freestanding HfO2 membrane with (100) faces and 6 cation layers, derived from the centrosymmetric Pbcn polymorph, top and bottom surfaces each with 2 H2O added per 30 Å², Miller indices of the 4.9 × 5.7 × 5.2 Å cell
functional: r²SCAN on r²SCAN+rVV10 geometries
remark: the same calculation in r2SCAN+rVV10 missed its lab check
E_surf (mean of both faces, relative to the crystal and free H2O at 0 K): -0.08 J m-2
adsorption energy per H2O relative to the bare film (negative if favorable): -2.036 eV

a free-standing (101) film of 4 cation layers cut from anatase (I41/amd) TiO2, 2×1 cell, with 1 H2O taken up on each face per 39 Å² cell
functional: r²SCAN on r²SCAN+rVV10 geometries
remark: the same calculation in r2SCAN+rVV10 missed its lab check
E_surf (mean of both faces, relative to the crystal and free H2O at 0 K): 0.29 J m-2
adsorption energy per H2O relative to the bare film (negative if favorable): -0.907 eV

a free-standing (001) film of 12 cation layers cut from polar orthorhombic (Pca21) ZrO2, polar axis c, with 1 × (F⁻ added on the positive face and O replaced by F on the negative face) per 27 Å² cell
functional: one-shot HSE06 on r²SCAN+rVV10 orbitals and geometries
remark: not checked against measurements
E_surf (mean of both faces, relative to the crystal and free HF and H2O at 0 K): 0.96 J m-2
energy with respect to the bulk monoclinic (P21/c) phase and isolated HF and H2O molecules at 0 K: 195.8 meV per cation
bulk energy of the parent phase with respect to monoclinic P21/c bulk: 62.4 meV per cation

platinum silicide (Pnma, No. 62), (111) slab, outer planes as cut: Si/Pt/Si/Si at depths of 0.0/0.3/0.4/0.5 Å, axes: 5.7 × 3.6 × 6.0 Å
functional: r²SCAN+rVV10//rev-vdW-DF2
remark: not checked against measurements
E_surf (at mid-range chemical potentials): 1.64 J m-2

a free-standing (-201) film of 6 cation layers cut from β (C2/m) Ga2O3, indexed on a 12.2 × 3.0 × 5.8 Å cell, 2×1 cell, with 2 H2O taken up on each face per 45 Å² cell
functional: one-shot HSE06 on r²SCAN+rVV10 orbitals and geometries
remark: the same calculation in r2SCAN+rVV10 missed its lab check
E_surf (mean of both faces, relative to the crystal and free H2O at 0 K): -0.05 J m-2
adsorption energy per H2O relative to the bare film (negative if favorable): -1.396 eV

slab model of the monoclinic Hf0.5Zr0.5O2 (-101) surface (P21/c, free-standing, 8 cation layers), Hf and Zr planes interleaved one by one, top and bottom faces each gaining 1 O as peroxide per 35 Å² cell
functional: r²SCAN on r²SCAN+rVV10 geometries
remark: not checked against measurements
E_surf (mean of both faces, relative to the crystal and free O2 at 0 K): 1.59 J m-2
E_form from bulk monoclinic P21/c and free molecular O2 at 0 K: 434.9 meV per cation
energy of the peroxide-bearing film minus that of the bare film and the O2 consumed, per added O: 0.138 eV
abs. face-to-face vacuum-level offset: 1.18 eV

freestanding corundum-type Al2O3 (α phase, R-3c) nanosheet with (11-20) faces and a thickness of 6 cation layers, indexed using lattice parameters 4.8, 4.8 and 13.0 Å, applied biaxial strain of +2%, nothing adsorbed
functional: r²SCAN on r²SCAN+rVV10 geometries
remark: not checked against measurements
E_surf (mean of both faces, relative to the equally strained crystal): 2.27 J m-2
energy relative to the bulk α (corundum, R-3c) phase without strain: 459.6 meV per cation
energy of the equally strained crystal that it was cut from relative to the bulk α (corundum, R-3c) phase without strain: 23.6 meV per cation
abs. face-to-face vacuum-level offset: 0.00 eV

a free-standing (100) film of 6 cation layers cut from rutile (P42/mnm) SnO2, bare
functional: PBEsol on r²SCAN+rVV10 geometries
remark: not checked against measurements
E_surf (mean of both faces): 1.27 J m-2
relative energy with respect to the bulk rutile phase (P42/mnm): 400.7 meV per cation
abs. face-to-face vacuum-level offset: 0.00 eV

zirconium disilicide (Cmcm, No. 63), (010) slab, outer planes as cut: Si2/Zr/Si/Si at depths of 0.0/2.1/2.9/4.5 Å, axes: 3.7 × 14.8 × 3.7 Å
functional: RPBE//rev-vdW-DF2
remark: not checked against measurements
E_surf (at mid-range chemical potentials): 1.77 J m-2

diplatinum silicide (I4/mmm, No. 139), (213) slab, outer planes as cut: Pt/Si/Pt/Pt at depths of 0.0/0.3/0.7/1.3 Å, axes: 4.0 × 4.0 × 6.0 Å
functional: RPBE//rev-vdW-DF2
remark: not checked against measurements
E_surf: 1.18 J m-2

aluminum (Fm-3m, No. 225), (557) slab, stepped surface with (111) terraces, unreconstructed
functional: LDA on rescaled PBEsol geometries
remark: not checked against measurements
E_surf: 1.07 J m-2
experiment: Al (fcc, Fm-3m): mean surface energy = 1.1 J/m²

metallic lead (Fm-3m, No. 225), (111) slab, without surface reconstruction
functional: LDA on rescaled PBEsol geometries
remark: not checked against measurements
E_surf: 0.44 J m-2
experiment: Pb (fcc, Fm-3m): mean surface energy = 0.56 J/m²

hafnium monosilicide (Pnma, No. 62), (210) slab, outer planes as cut: Hf2/Si2/Si2/Hf2 at depths of 0.0/0.2/1.9/2.0 Å, axes: 6.9 × 3.8 × 5.2 Å
functional: r²SCAN+rVV10//rev-vdW-DF2
remark: not checked against measurements
E_surf: 2.92 J m-2

a free-standing (0001) film of 6 cation layers cut from wurtzite (P63mc) AlN, 2×2 cell, with 3 × (F⁻ added on the positive face and H⁺ added on the negative face) per 33 Å² cell
functional: HSE06 on r²SCAN+rVV10 geometries
remark: not checked against measurements
E_surf (mean of both faces, relative to the crystal and free HF at 0 K): -0.04 J m-2
total energy referenced to the bulk P63mc wurtzite crystal and isolated HF molecules (T = 0 K): -7.2 meV per cation

VSi2 (P6222), (20-21) surface, outer planes as cut: VSi2/VSi2/Si/VSi at depths of 0.0/0.6/1.2/1.3 Å
functional: optB88-vdW//rev-vdW-DF2
remark: not checked against measurements
E_surf: 2.35 J m-2

free-standing (01-11) film of 3 cation layers cut from hexagonal (P-3m1) La2O3, hkl relative to a 3.9 Å × 3.9 Å × 6.1 Å cell, unpassivated
functional: r²SCAN on r²SCAN+rVV10 geometries
remark: not checked against measurements
E_surf (mean of both faces): 0.77 J m-2
energy relative to the bulk hexagonal (P-3m1) phase: 436.5 meV per cation
abs. face-to-face vacuum-level offset: 0.00 eV

titanium trialuminide (I4/mmm, No. 139), (103) slab, outer planes as cut: Ti/Al/Al/Al at depths of 0.0/0.6/1.1/1.7 Å, axes: 3.8 × 3.8 × 8.6 Å
functional: r²SCAN+rVV10//rev-vdW-DF2
remark: not checked against measurements
E_surf (at mid-range chemical potentials): 2.76 J m-2

a free-standing (0001) film of 4 cation layers cut from wurtzite (P63mc) ZnO, 2×2 cell, with 2 × (OH⁻ added on the positive face and H⁺ added on the negative face) per 36 Å² cell
functional: PBEsol on r²SCAN+rVV10 geometries
remark: not checked against measurements
E_surf (mean of both faces, relative to the crystal and free H2O at 0 K): 0.46 J m-2
total energy referenced to the bulk P63mc wurtzite crystal and isolated H2O molecules (T = 0 K): 130.5 meV per cation

free-standing (110)-cut membrane of rutile-structured GeO2 (P42/mnm) comprising 6 cationic layers, no adsorbates
functional: PBEsol on r²SCAN+rVV10 geometries
remark: not checked against measurements
E_surf (mean of both faces): 1.03 J m-2
relative energy with respect to the bulk rutile phase (P42/mnm): 191.3 meV per cation
abs. face-to-face vacuum-level offset: 0.00 eV

cobalt disilicide, (331) slab, CaF2 type, unreconstructed, vicinal of (111), intact Si-Co-Si terrace layer, 3rd lowest-energy edge (PBEsol, midpoint μ), min. CN = 4 at Co, ΔN_Si = −1 per period vs. bulk + terraces
functional: PBEsol
remark: not checked against measurements
E_surf (chemical potentials midway between the pure elements' limits): 2.48 J m-2

molybdenum disilicide, (210) slab, C11b structure, unreconstructed, vicinal to (110)
functional: r²SCAN+rVV10 on rescaled PBEsol geometries
remark: not checked against measurements
E_surf: 2.83 J m-2

PdAl (P213, No. 198), (201) slab, outer planes as cut: Pd/Pd/Pd/Al at depths of 0.0/0.4/0.6/0.8 Å
functional: r²SCAN+rVV10//rev-vdW-DF2
remark: not checked against measurements
E_surf (at mid-range chemical potentials): 2.24 J m-2

isolated MgO(110) slab of 10 cation planes built from the B1 (Fm-3m) phase, 2×2 slab model with a 50 Å² cross section, 5 HF added to each of its two faces
functional: one-shot HSE06 on r²SCAN+rVV10 orbitals and geometries
remark: not checked against measurements
E_surf (mean of both faces, relative to the crystal and free HF at 0 K): -1.63 J m-2
energy relative to the bulk rock salt (Fm-3m) phase and free HF at 0 K: -251.8 meV per cation
adsorption energy per HF relative to the bare film (negative if favorable): -2.499 eV

Al3Sc, (223) surface, L12 structure, unreconstructed, vicinal to (111), second lowest-energy edge termination in PBEsol at midway chemical potentials, whose least coordinated atom is Al with 7 neighbours, with 0.33 fewer Sc atoms per period than the crystal and its terraces would have
functional: RPBE on rescaled PBEsol geometries
remark: not checked against measurements
E_surf (chemical potentials midway between the pure elements' limits): 1.28 J m-2

ruthenium metal (P63/mmc, No. 194), (6-1-50) slab, vicinal, unreconstructed, terrace plane: (10-10), terrace termination: short d_12, edge termination: 2nd lowest PBEsol energy, min. CN: 5 (Ru)
functional: RPBE on rescaled PBEsol geometries
remark: not checked against measurements
E_surf: 2.90 J m-2

Mo3Al (Pm-3n), (100) surface, outer planes as cut: AlMo2/Mo/AlMo2/Mo at depths of 0.0/1.2/2.5/3.7 Å
functional: RPBE//rev-vdW-DF2
remark: not checked against measurements
E_surf (at mid-range chemical potentials): 2.44 J m-2